{"compound": "HgBr", "space_group": "I4/mmm", "system": "+1.12% shear strain between [110] and [001]", "method": "rev-vdW-DF2", "harmonic average of the effective mass of holes over crystal directions [m0]": 0.683, "E_strain [meV per atom]": 0.099, "shear stress τ [GPa]": 0.091}